crystal, case, method, remark, result
a free-standing (001) film of 3 cation layers cut from polar orthorhombic (Pca21) ZrO2, "polar axis c, bare, faces named by its polarization as cut", r²SCAN+rVV10, "not checked against measurements; the film left that phase as it relaxed, and what it became depends on the search", effective coordination number in cation layer 1 (counted from the polarization's positive face) 4.7; effective coordination number in cation layer 2 (counted from the polarization's positive face) 5.5; effective coordination number in cation layer 3 (counted from the polarization's positive face) 4.7
isolated slab with 8 metal-atom layers built from bulk ferroelectric Pca21 HfO₂ in the (110) orientation, "P ∥ c, 3 NH₃(ads) per face, 36 Å² cell", r²SCAN+rVV10, not checked against measurements, "effective coordination number in cation layer 1 (counted from the surface, mean of both faces) 6.4; effective coordination number in cation layer 2 (counted from the surface, mean of both faces) 6.7; effective coordination number in cation layer 3 (counted from the surface, mean of both faces) 6.8; effective coordination number in cation layer 4 (counted from the surface, mean of both faces) 6.8"
"wurtzite AlN (0001) slab model (space group P63mc, 10 cation layers, no substrate)", "2×2 cell, with 1 × (N³⁻ added on the positive face and N³⁻ taken off on the negative face) per 33 Å² cell", r²SCAN+rVV10, not checked against measurements, effective coordination number in cation layer 1 (counted from the polarization's positive face) 3.7; effective coordination number in cation layer 2 (counted from the polarization's positive face) 3.9; effective coordination number in cation layer 3 (counted from the polarization's positive face) 4.0; effective coordination number in cation layer 4 (counted from the polarization's positive face) 4.0; effective coordination number in cation layer 5 (counted from the polarization's positive face) 4.0; effective coordination number in cation layer 6 (counted from the polarization's positive face) 4.0
a free-standing (100) film of 8 cation layers cut from rock salt (Fm-3m) GaN, bare, r²SCAN+rVV10, not checked against measurements, "effective coordination number in cation layer 1 (counted from the surface, mean of both faces) 5.0; effective coordination number in cation layer 2 (counted from the surface, mean of both faces) 6.0; effective coordination number in cation layer 3 (counted from the surface, mean of both faces) 6.0; effective coordination number in cation layer 4 (counted from the surface, mean of both faces) 6.0"
free-standing brookite TiO₂ nanosheet with (100) faces and 2 cation layers, "pristine surface, indexed using lattice parameters 9.2, 5.4 and 5.1 Å", r²SCAN+rVV10, "not checked against measurements; the film left that phase as it relaxed, and what it became depends on the search", "effective coordination number in cation layer 1 (counted from the surface, mean of both faces) 4.3"
unsupported (112) nanosheet comprising 8 cationic layers of t-Hf₀.₅Zr₀.₅O₂ (P42/nmc), "indices in the a, b, c = 3.6, 3.6, 5.2 Å setting, Hf/Zr alternating plane by plane, after adsorption of 5 H₂O per side per 37 Å² cell", r²SCAN+rVV10, "not checked against measurements; the film left that phase as it relaxed, and what it became depends on the search", "effective coordination number in cation layer 1 (counted from the surface, mean of both faces) 6.8; effective coordination number in cation layer 2 (counted from the surface, mean of both faces) 6.6; effective coordination number in cation layer 3 (counted from the surface, mean of both faces) 6.8; effective coordination number in cation layer 4 (counted from the surface, mean of both faces) 6.7"
"a free-standing (0001) film of 8 cation layers cut from α (corundum, R-3c) Al2O3", "indexed on a 4.8 × 4.8 × 13.0 Å cell, with 2 H2O taken up on each face per 20 Å² cell", r²SCAN+rVV10, not checked against measurements, "effective coordination number in cation layer 1 (counted from the surface, mean of both faces) 4.8; effective coordination number in cation layer 2 (counted from the surface, mean of both faces) 5.8; effective coordination number in cation layer 3 (counted from the surface, mean of both faces) 5.8; effective coordination number in cation layer 4 (counted from the surface, mean of both faces) 5.8"
a free-standing (0001) film of 10 cation layers cut from layered hexagonal (P63/mmc) ZnO, "indexed on a 3.4 × 3.4 × 4.4 Å cell, bare", r²SCAN+rVV10, not checked against measurements, "effective coordination number in cation layer 1 (counted from the surface, mean of both faces) 3.7; effective coordination number in cation layer 2 (counted from the surface, mean of both faces) 4.4; effective coordination number in cation layer 3 (counted from the surface, mean of both faces) 4.5; effective coordination number in cation layer 4 (counted from the surface, mean of both faces) 4.4; effective coordination number in cation layer 5 (counted from the surface, mean of both faces) 4.5"
freestanding (110)-oriented rutile SnO₂ (P42/mnm) film 4 cation layers thick, "2 × (NH in place of O) per 43 Å² on each face, 2×1 supercell", r²SCAN+rVV10, not checked against measurements, "effective coordination number in cation layer 1 (counted from the surface, mean of both faces) 5.4; effective coordination number in cation layer 2 (counted from the surface, mean of both faces) 6.0"